r²SCAN gives Zr2SiAsSe2 in P-4m2 a ħω_p (r²SCAN) of 4.00 eV, a r2SCAN square-wire resistivity ρ (w = 8 nm, T = 300 K) of 42.7 uOhm cm, a phonon-limited resistivity at 77 K from the Ziman formula (r2SCAN) of 4.78 uOhm cm, a phonon-limited temperature coefficient of resistivity α (300 K) of 0.37 % per K, a Drude momentum relaxation time at room temperature calculated with r²SCAN of 8.6 fs and a resistivity ratio of the least conductive to the most conductive direction at the r2SCAN level of 7.91.

r²SCAN gives LaCoSi3 in I4mm a ħω_p (r²SCAN) of 3.84 eV, a r2SCAN square-wire resistivity ρ (w = 8 nm, T = 300 K) of 44.3 uOhm cm, a phonon-limited resistivity at 77 K from the Ziman formula (r2SCAN) of 2.81 uOhm cm, a phonon-limited temperature coefficient of resistivity α (300 K) of 0.40 % per K, a Drude momentum relaxation time at room temperature calculated with r²SCAN of 11.9 fs and a resistivity ratio of the least conductive to the most conductive direction at the r2SCAN level of 1.21.

r²SCAN predicts that SrPd2Al3 in P6/mmm has a ħω_p (r²SCAN) of 5.48 eV, a r2SCAN square-wire resistivity ρ (w = 8 nm, T = 300 K) of 25.3 uOhm cm, a phonon-limited resistivity at 77 K from the Ziman formula (r2SCAN) of 3.16 uOhm cm, a phonon-limited temperature coefficient of resistivity α (300 K) of 0.363 % per K, a Drude momentum relaxation time at room temperature calculated with r²SCAN of 8.4 fs and a resistivity ratio of the least conductive to the most conductive direction at the r2SCAN level of 1.53.

r²SCAN gives LiPt2Cu in P2/m a ħω_p (r²SCAN) of 6.57 eV, a r2SCAN square-wire resistivity ρ (w = 8 nm, T = 300 K) of 7.8 uOhm cm, a phonon-limited resistivity at 77 K from the Ziman formula (r2SCAN) of 0.82 uOhm cm, a r2SCAN phonon-limited TCR at room temperature of 0.356 % per K, a Drude momentum relaxation time at room temperature calculated with r²SCAN of 23.4 fs and a resistivity anisotropy ρ_max/ρ_min of 2.93.